DFT results

Within PBEsol + defect scattering theory, the O<sub>i</sub>–V<sub>Y</sub> complex in hexagonal Al<sub>3</sub>Y (P6<sub>3</sub>/mmc, #194) (remark: not checked against measurements) is found to have an orientationally averaged specific residual resistivity (dilute limit) of 61.8 μΩ cm per at.%.
Interstitial C next to a vacancy of Rh in Rh (Fm-3m) was studied in RPBE + defect scattering theory, where its residual resistivity increase per at.% of defects, dilute limit equals 4.30 μΩ cm per at.%.
The C<sub>i</sub>–V<sub>Al</sub> complex in orthorhombic Al<sub>2</sub>Ti (Cmmm, #65) (Al vacancy on Wyckoff position 4j, cell setting a < b) was studied in RPBE + defect scattering theory (remark: not checked against measurements), where its orientationally averaged specific residual resistivity (dilute limit) equals 31.9 μΩ cm per at.%.
The O<sub>i</sub>–V<sub>Al</sub> complex in cubic Al<sub>3</sub>Lu (Pm-3m, #221) (in a hole beside the vacant site) was studied in PBEsol + defect scattering theory (remark: not checked against measurements; another form may be the real one), where its residual resistivity increase per at.% of defects, dilute limit equals 18.3 μΩ cm per at.%.
Within RPBE + defect scattering theory, the rearranged defect that started as C on the Al site in tetragonal Al<sub>4</sub>Ca (I4/mmm, #139) (starting from the Al site at Wyckoff position 4d) (remark: not checked against measurements; a host atom left its site as it relaxed; may depend on the cell's size) is found to have an orientationally averaged specific residual resistivity (dilute limit) of 63.8 μΩ cm per at.%.
H at a vacancy of Ru near Ru on Al's site in cubic ruthenium aluminide (Pm-3m, #221) was studied in PBEsol + defect scattering theory (remark: not checked against measurements; it's magnetic in only some functionals), where its residual resistivity increase per at.% of defects, dilute limit equals 13.5 μΩ cm per at.%.
Within LAK + defect scattering theory, O at a vacancy of Os near Os on Al's site in tetragonal Os<sub>2</sub>Al<sub>3</sub> (I4/mmm, #139) (replacing one 4e Al atom) (remark: not checked against measurements; spin-orbit coupling would change it) is found to have an orientationally averaged specific residual resistivity (dilute limit) of 84.7 μΩ cm per at.%.
Within r²SCAN + defect scattering theory, the C<sub>i</sub>–V<sub>Ti</sub> complex in hexagonal pentatitanium trisilicide (P6<sub>3</sub>/mcm, #193) (Ti vacancy on the 4d site) (remark: not checked against measurements; only the initial slope, as a whole at.% may add far less; only metastable, as the same atoms are lower as a pair) is found to have an orientationally averaged specific residual resistivity (dilute limit) of 122 μΩ cm per at.%, an a-axis residual resistivity per atomic percent in the dilute limit of 143 μΩ cm per at.% and a c-axis residual resistivity per atomic percent in the dilute limit of 79.7 μΩ cm per at.%.
The C<sub>i</sub>–V<sub>Al</sub> complex in cubic zirconium trialuminide (Pm-3m, #221) was studied in PBEsol + defect scattering theory (remark: not checked against measurements), where its residual resistivity increase per at.% of defects, dilute limit equals 12.5 μΩ cm per at.%.